{"compound": "(213̄3) TB in h.c.p. Os", "method": "DFT (r2SCAN)", "remark": "not checked against measurements", "separation work with plain, relaxed crystal surfaces as the final state [J m-2]": 5.67, "ideal work of cleavage of the bulk crystal on the GB planes [J m-2]": 8.07}
{"compound": "Sc substituting for Al at the Σ5 (210)[001] symmetric tilt grain boundary in L12 Al3Sc", "system": "0.89 solute atoms per nm²", "method": "r²SCAN + Landauer transport", "remark": "this method missed its lab check on pure metals' clean boundaries; may not be converged", "solute contribution to the specific grain boundary resistance [fΩ m²]": 0.25, "specific resistance [fΩ m²]": 1.79, "average reflection probability R [%]": 50.7, "Landauer conductance per unit area [×10¹⁵ S/m²]": 0.2838}
{"compound": "short-circuited Mo(110)/Hf₀.₅Zr₀.₅O₂(001)/Mo(110) capacitor with a polar Pca2_1 film", "system": "8 cation planes thick, ordered alloy, bcc Mo strained to fit the film, abrupt single-domain model, polarization counted from cubic fluorite, with Nb in place of all the outermost cations and 1/2 O added for each outermost cation at its top interface, polarized toward the top interface, planes counted from the interface that the polarization points away from", "method": "r²SCAN+rVV10", "remark": "not checked against measurements", "layer-averaged cation Bader charge (cation layer 1) [e]": 2.45, "layer-averaged cation Bader charge (cation layer 2) [e]": 2.67, "layer-averaged cation Bader charge (cation layer 3) [e]": 2.67, "layer-averaged cation Bader charge (cation layer 4) [e]": 2.67, "layer-averaged cation Bader charge (cation layer 5) [e]": 2.67, "layer-averaged cation Bader charge (cation layer 6) [e]": 2.67}
{"compound": "surface formed when 8.5 F atoms per nm² are added to clean Si(100) with p(2×2) dimer buckling", "system": "recoil ejection of SiF2 from the surface, single trajectory, recoil energy 5.12 eV, whole SiF₂ group kicked along the outward surface normal, 2 Si–Si bonds to the surface, group's Si atom 1.49 Å below the topmost atom, 1.18 nm² cell, 0 K", "method": "r²SCAN molecular dynamics", "remark": "may be off, as the trajectory didn't conserve energy well", "magnetisation integrated within the SiF₂ group's atomic spheres at t = 543.79 fs [μB]": 0.00}
{"compound": "gaseous SiI3OCH(CH3)2", "method": "PBE0-D3(BJ)", "permanent dipole moment [D]": 1.94, "HOMO energy [eV]": -7.50, "calculated HOMO–LUMO separation [eV]": 5.59, "zero-point energy [kJ/mol]": 268.6, "standard entropy S° at 298 K [J/(mol K)]": 481}
{"compound": "freestanding (010)-oriented monoclinic HfO₂ (P21/c) thin film with a thickness of 6 cation layers", "system": "biaxial strain ε = -3%, bare surfaces", "method": "HSE06 on r²SCAN+rVV10 geometries", "remark": "not checked against measurements", "E_surf (mean of both faces, relative to the equally strained crystal) [J m-2]": 1.4, "E_rel (ref. bulk m-phase, P21/c, at zero strain) [meV per cation]": 433.4, "energy of the corresponding bulk at the same strain with respect to unstrained monoclinic (P21/c) bulk [meV per cation]": 71.6, "absolute difference in E_vac between the top and bottom surfaces [eV]": 0.00}
{"compound": "gas-phase dissociative ionization e⁻ + SiH2(OtBu) → SiH2 + OtBu⁺ (rearranged) + 2 e⁻", "method": "r²SCAN-D4//ωB97X-D3(BJ)", "remark": "not checked against measurements", "thermochemical threshold at 0 K [eV]": 9.84}
{"compound": "monoclinic ZrO2", "space_group": "P21/c", "system": "vacancy of O, charge +1, spin 1/2, on the O site with 3 Zr at a mean 2.09 Å, about C1 symmetry, nucleus: Zr with 6 O at 2.05 to 2.17 Å, 4.15 Å from the atom with the most spin", "method": "DD-PBE0 on HSE06 geometries", "remark": "hardly checked against measurements for such a metal; much of the isotropic part may be the PAW potential's error; the isotropic part is numerically unsure by about 3 MHz; the orbital term is left out, and may be large; the isotropic part lacks core polarization", "isotropic hyperfine parameter a for zirconium-91 [MHz]": -51.7}